{"formula": "clean amorphous Al2O3", "case": "Al atom (in C2H6Al; bonded to 2 C, and to 2 O of the surface) of reacted AlMe2Cl (split into C2H6Al (on Al and O) and Cl (on Al)), surface concentration Γ = 0.90 nm⁻²", "xc": "HSE06 ΔSCF on r²SCAN+rVV10 geometries", "remark": "not checked against measurements; one small patch, and a learned potential made the glass; other products may be lower", "Al 2p3/2 binding energy shift relative to Al bonded to 2 C and Cl in gas-phase AlMe2Cl [eV]": -0.45}